Simulation summary

DFT-LDA predicts that rhombohedral Al₂C₂Mo₅N (#166) (remark: doubtful: it includes the strain energy of another functional's geometry) has a ΔH_f of -0.20 eV/atom. r2SCAN+rVV10 gives 2H-Te₂W a volume of 25.8 Å3/atom.